Simulation summary

Calculations on an oxygen monovacancy complexed with substitutional silicon on the hafnium site in hafnium oxide (HfO2) (Pca21) (charge -1, spin 1/2, on the O site with 3 Hf at a mean 2.10 Å, about C1 symmetry, nucleus: O with 1 Si at 1.75 Å and 2 Hf at 2.08 to 2.24 Å, 1.75 Å from the atom with the most spin) with HSE06 (remark: the electron may be partly the host's own; the sign means little, as η is near 1) yield an e²qQ/h for ¹⁷O of -2.94 MHz and an asymmetry parameter of the electric-field-gradient (EFG) tensor of 0.97.